DFT results

compound; symmetry; case; method; volume per atom [Å³ per atom]
Bi3CuO6; P2/m; -; PBEsol; 14.3
FeCr3Mo2; R-3m; -; OFR2; 12.4
BaSrO4; Cmmm; -; PBEsol; 15.0
Zn2Cu2La; I4/mmm; +1% biaxial strain in the (110) plane; r²SCAN+D3(BJ); 17.7
HfSH2; R3m; -; r²SCAN; 11.0
CdAg2GeS2Se2; Fmm2; -; PET-OMAD-S (machine-learned potential); 23.9
MoRbF6; R-3; -; HSE06; 17.7
CuRu5; P-6m2; -; r²SCAN; 13.3